Calculated properties

NiSrSeO6 (P312), at 2 GPa by SG4 (remark: without LO-TO splitting) => highest-frequency Γ mode without LO–TO splitting 708 cm-1
Mg2CaNAs (P4/mmm) by PET-OMat-S+D3(BJ) (machine-learned potential) (remark: without LO-TO splitting) => highest-frequency Γ mode without LO–TO splitting 535 cm-1